First-principles data

Mg3S2SeTe2Zn2 (space group #8) was studied in r2SCAN meta-GGA, where its effective mass of electrons equals 0.21 m₀. Within DFT-LDA, AlAsHNa (space group #186) is found to have an effective mass of electrons of 0.32 m₀. Within TM, Li2Na2O4Sn (space group #12) (remark: doubtful: the cell isn't fully relaxed) is found to have an effective mass of electrons of 0.37 m₀. Within MS1, Ba2Cl2MgS2 (space group #139) is found to have an effective mass of electrons of 0.82 m₀. Within rVV10, PtS2SeSn (space group #12) is found to have an effective mass of electrons of 0.31 m₀. CdNa2PbS2Se2 (space group #42) was studied in PBEsol+D3 (remark: doubtful: the gap is so narrow that the bands may be inverted), where its effective mass of electrons equals 0.17 m₀. AsCdLaO (space group #129) was studied in rMGGAC, where its effective mass of electrons equals 1.10 m₀. Within r2SCAN+D3(BJ)-ATM, Ba4S5Se3Si2 (space group #1) is found to have an effective mass of electrons of 0.59 m₀.